Within HSE06@PBE, the (110) surface of chalcopyrite ZnSiP2 [I-42d] (5.7 Å film) is found to have a calculated lowest direct band-gap energy E$_{dir}$ of 0.906 eV. In experiments on bulk ZnSiP2 (chalcopyrite, I-42d), the smallest direct gap is 2.96 eV (298 K, at Gamma).